- SrGeTeO6 (P312): DFT (r2SCAN) energy of sulphidation by H2S -2.82 eV per H₂S
- SrNb8O14 (Pbam): DFT (r2SCAN) energy of sulphidation by H2S -0.07 eV per H₂S
- LiIr2O6 (P321): DFT (r2SCAN) energy of sulphidation by H2S -8.15 eV per H₂S
- Sc4Bi2O (I4/mmm): r²SCAN+rVV10 energy of sulphidation by H2S -0.01 eV per H₂S